formula	symmetry	method	result	expt.
KTlTe2	I4/mcm	DFT-r2SCAN	enthalpy of formation -0.7 eV atom⁻¹	-
LiAc2TaO6	I4/m	DFT-r2SCAN	average volume per atom 13 Å³ per atom	-
rhombohedral cesium bismuth bromide	R32	r²SCAN+rVV10	density ρ 4.41 g/cm3; energy relative to competing phases 72 meV/atom; cohesive energy Ec 2.84 eV atom⁻¹	Cs3Bi2Br9 (P-3m1): density = 4.65 g/cm³
monoclinic Co2 F7	Cm	r²SCAN+U	density ρ 3.23 g/cm3	-
triclinic Fe1 Mg1 O6 Sn2	P1	r²SCAN+U	maximum local magnetic moment 3.42 Bohr magnetons; saturation magnetisation μ_0M_s 0.00 T; energy change from FM to the most stable non-FM ordering -1 meV per magnetic atom	-
monoclinic Br2 P4 Si4 Zn1	Pm	DFT-HSE06	calculated band gap 0.7 eV	-
trigonal H7 Rb1 Y2	P-3m1	DFT-PBE	enthalpy of formation -0.4 eV atom⁻¹	-
monoclinic Fe2 Mn1 Ni3 O8	Cm	DFT-r2SCAN	calculated lowest direct bandgap 0.51 eV	-